Computed values

Within ωB97M-V//ωB97X-D3(BJ), dissociative electron attachment to gas-phase TeHI yielding TeI⁻ + H (remark: not checked against measurements) is found to have a thermochemical threshold Eth(0 K) of 0.14 eV. Within HSE06, a pair made of a vacant silicon site and a vacant nitrogen site in sinoite (disilicon dinitride oxide) (charge 0, spin 1/2, about C1 symmetry, nucleus: Si with 1 O at 1.62 Å and 3 N at 1.72 to 1.74 Å, 4.26 Å from the atom with the most spin) is found to have a spin-up minus spin-down electron count in the atom's Voronoi cell of 0.000 electrons. Within a collision-limit estimate on CCSD(T)//PBE0-D3(BJ), the gas-phase reaction MoFCl4 → MoFCl3 + Cl (remark: not checked against measurements) is found to have a log10 of the upper limit to the high-pressure-limit rate constant (s⁻¹) at 200 °C of -4.4, a log10 of the upper limit to the high-pressure-limit rate constant (s⁻¹) at 300 °C of -0.7 and a log10 of the upper limit to the high-pressure-limit rate constant (s⁻¹) at 400 °C of 1.9. The reaction Si-O + HF → Si-F + H-O of one molecule with one Si-O bond in Si28B6P4O75 glass (a borophosphosilicate with Si, B and P in the atomic proportions 14:3:2) (one bond chosen as representative, 1.62 Å long, coordination 4 O at the attacked Si and 2 Si at the leaving O, angle at that O 143°) was studied in r²SCAN+rVV10 (remark: this method missed its lab check on reaction energies; the glass is a bond-switching model), where its ΔE_rxn (vs. free molecule + empty glass, negative = favourable) equals -0.09 eV. Within ωB97M-V/SMD//B3LYP-D4, aqueous Nb–N bond cleavage by H2O in NbO(OH)2-NHNbO(OH)2 (oxidized Nb nitride surface cluster) (hydrolysis in pure water, 3 additional explicit water molecules) (remark: this method missed its lab check; includes the metal's uptake of water; the metal may hold too few waters; forms with a further bridge, which can be much lower, were left out) is found to have a Gibbs free energy of association of the separated reactants into the reactant complex at 25 °C of -54.7 kJ mol⁻¹, a ΔG(separated reactants → TS) at 25 °C for Nb–N rupture of -30.7 kJ mol⁻¹ and a product-complex free energy at 25 °C, referenced to the free reactants of -105.5 kJ mol⁻¹. Within r²SCAN, the 4H polytype of SiC (P6₃mc) in which gallium occupies 0.781% of the silicon sites (3.8×10²⁰ dopants per cm³) (ordered array of neutral impurities on hexagonal (h) sites, 4 nearest-neighbor C, pure host's r2SCAN lattice, local symmetry 3m, spin-orbit coupling neglected) (remark: not checked against measurements; another form is close in energy, and other methods may prefer it) is found to have an εv − εF of 0.069 eV and a Fermi level position below the conduction band minimum of 2.614 eV. aqueous Si–N bond hydrolysis in the silicon nitride model cluster Si(NH2)2(OH)-NHSiH3 with assistance from H2PO4⁻ (microsolvated by 3 extra waters, 1 mol/L etchant, associative route, not the most favorable path found) was studied in r²SCAN-D4/SMD//B3LYP-D4 (remark: this method missed its lab check; ωB97M-V's Si-N barriers are far below those from measured etch rates), where its overall free-energy barrier ΔG‡ (25 °C, largest climb from the reactants or any earlier minimum) equals 37.7 kJ mol⁻¹. Within RPBE on rescaled rev-vdW-DF2 geometries, N in place of one Si atom in the top plane of the Si-terminated MnP-type RhSi(011) surface (c > a > b cell setting, N does not stay on the site when relaxed) (remark: the same calculation in rev-vdW-DF2 missed its lab check on pure metals; metastable, as the impurity lies lower away from the site) is found to have a ΔE_sub (N from NH3(g) − 3/2 H2(g), Si to Si(s)) of 3.88 eV and an impurity segregation energy, E(this site) − E(same site type 4.2 Å deep) of -1.04 eV.